Calculated properties

r2SCAN+rVV10 predicts that a neutral Ni monovacancy in NiK3O2 [P4_12_12, no. 92] (pure-element reservoirs, 24-atom supercell) (remark: doubtful: it includes the strain energy of another functional's geometry) has a formation energy of 1.49 eV.
r2SCAN+rVV10 predicts that an isolated sheet of WTaS3Te [Cm, no. 8] (2 layers thick) has a density of states within about 0.2 eV of the Fermi level of 0.498 states/eV per atom.